First-principles data

crystal  symmetry  system  theory  remark  result
hexagonal In₂Si₄O₉(101̄1) surface  #176  another cut of the same face  r2SCAN  may be polar  surface energy 0.94 J/m²
triclinic ordered AgCuMg₀.₅Cd₀.₅SiTe₄  #1  -  r2SCAN+rVV10  -  bulk modulus 50 GPa
monoclinic VMoC  #14  -  r2SCAN  -  density 7.57 g/cm³; energy above competing phases 61 meV/atom; cohesive energy 6.34 eV/atom; states at Fermi level 0.57 per eV per atom
tetragonal Ta₂NbAu₄  #139  -  r2SCAN  -  calculated band gap 0.00 eV